1. Au (#213): r²SCAN shear modulus 5 GPa, Young's modulus 14 GPa [experimental value: Au (Fm-3m): shear modulus 27 GPa (polycrystal, pure, annealed); Au (fcc, Fm-3m): Young's modulus 78.5 GPa]
2. Mn3O7As (#8): r²SCAN computed band gap 0.00 eV
3. Ga2Cu2Ca5As4S2 (#160): DD-r2SCANH with spin-orbit coupling computed band gap 0.51 eV
4. Bi12In19IrO48 (R-3): r2SCANh volume 14.6 Å³ per atom
5. PbGe51 (0001) (#146): r²SCAN (remark: may be polar) surface energy 1.14 J/m²
6. Ti2HfSr2KON5 (#129): r²SCAN density 5.19 g/cm³, energy above competing phases 7 meV/atom, cohesive energy 5.72 eV/atom
7. ScB3C3 (#189): r2SCANh volume 10.2 Å³ per atom
8. rock-salt MgS: DD-r2SCANH computed band gap 4.69 eV
9. NiMn2TiO6 (R-3): r2SCAN+U free energy of adsorbed OH 1.00 eV, overpotential of oxygen evolution 0.93 V, free energy of the step from OH to O 2.16 eV
10. KSi3As2P (Pbam): r²SCAN bulk modulus 31 GPa
11. ordered Na2BaMg0.75Zn0.25P2O8 (#2): r²SCAN formation energy -2.75 eV per atom
12. Al3CuNb2 (#166): r²SCAN net magnetic moment 0.00 μB per atom
13. AgF (P63/mmc): r²SCAN shear modulus 12 GPa, Young's modulus 34 GPa
14. antifluorite Be2C (111): r2SCAN+rVV10 ionization potential 3.54 eV
15. TiCdLi2O4 (#121): r²SCAN formation energy -2.42 eV per atom
16. TaHfBa2O6 (#164): r²SCAN density 8.58 g/cm³, energy above competing phases 25 meV/atom, cohesive energy 6.94 eV/atom, states at Fermi level 0.09 per eV per atom
17. PdHg2Sb2F18 (#147): r2SCAN+rVV10 volume 13.7 Å³ per atom
18. Ni6MoNb (#187): r²SCAN bulk modulus 242 GPa
19. CsGe2Nb8Te8 (#89): r2SCAN+rVV10 formation energy -0.68 eV per atom
20. Sc3YO6 (#206): r2SCAN (on a learned potential's structures, which DFT didn't relax again where its forces were small, with any size correction from that potential's own relaxations) migration barrier for interstitial Cu along the easiest path 0.75 eV
21. K2NiF4-type Rb2MgF4 (I4/mmm): r2SCAN+rVV10 bulk modulus 52 GPa
22. Sc3HfC2 (R-3m): r²SCAN volume 17.2 Å³ per atom
23. β-Li3PO4: r²SCAN net magnetic moment 0.00 μB per atom
24. TiGa4InSc3ZnO15 (#5): r²SCAN net magnetic moment 0.00 μB per atom
25. BaSr2O3 (Immm): r²SCAN formation energy -2.88 eV per atom
26. Y2PbO5 (#62): r²SCAN formation energy -2.75 eV per atom
27. GaPd2NiSi2 (#62): r²SCAN volume 14.1 Å³ per atom
28. Au2Os2Hf3 (#123): r²SCAN (remark: the magnetic order is undecided) net magnetic moment 0.02 μB per atom
29. Cu2LaBa2Si2 (#166): r2SCAN+rVV10 formation energy -0.46 eV per atom
30. ordered Li2SrGe0.8Si0.2O4 (#5): r²SCAN formation energy -2.53 eV per atom
31. Th2NiN3 (#71): r2SCAN+rVV10 volume 14.1 Å³ per atom
32. W2N3 (P63/mmc): r²SCAN volume 11.5 Å³ per atom